First-principles data

According to r2SCAN molecular dynamics, one impact of a neutral 15 eV He atom on bare W(100) (incident along the normal, on a line that passes 1.46 Å from W at the top and 1.59 Å from W at the top, slab at 0 K) (remark: not checked against measurements; one trajectory, not a mean) has a KE of reflected He of 7.48 eV, a fraction of incident energy retained by the reflected He of 49.9 %, an angle of emergence of the backscattered He from the normal of 18 deg and an angle between the incoming and outgoing velocity vectors of the reflected helium of 162 deg.